Zr2WO6F2 in Cmm2 | r2SCAN+rVV10 | static dielectric constant 20.3
orthorhombic LiCaBr3 in Imm2, No. 44 | DFT-r2SCAN | static dielectric constant 13.1
tetragonal NaLi3SiO4 in I4_1/a, No. 88 | DFT-r2SCAN | static dielectric constant 7.8
hexagonal InCl in P6_3mc, No. 186 | DFT-r2SCAN | static dielectric constant 10.4
rhombohedral Cs4KLiGa2F12 in R-3m, No. 166 | DFT-r2SCAN | static dielectric constant 7.2
monoclinic Ca(IO3)2 in P2_1, No. 4 | DFT-r2SCAN | static dielectric constant 6.7
cubic Rb2ScNpO6 in Fm-3m, No. 225 | DFT-r2SCAN | static dielectric constant 23.5
orthorhombic Bi2SiO5 in Cmc2_1, No. 36 | DFT-r2SCAN | static dielectric constant 34.6 [expt.: static permittivity 30 (orthorhombic)]
rhombohedral MgNiO3 in R-3, No. 148 | DFT-r2SCAN | static dielectric constant 11.3
ThGeWO7 in R3m | DFT-r2SCAN | static dielectric constant 5.8
tetragonal NaB3O5 in I-42d, No. 122 | r2SCAN+rVV10 | static dielectric constant 4.2
K2AuP in Cmcm | r2SCAN+rVV10 | static dielectric constant 11.1
monoclinic LaBiNb2O8 in C2, No. 5 | DFT-PBEsol | static dielectric constant 38.7
orthorhombic Rb2SiO3 in Cmcm, No. 63 | DFT-r2SCAN | static dielectric constant 6.2
YB3O6 in Pca21 | r2SCAN+rVV10 | static dielectric constant 12.2
tetragonal NaTl3Se4 in I422, No. 97 | r2SCAN+rVV10 | static dielectric constant 30.5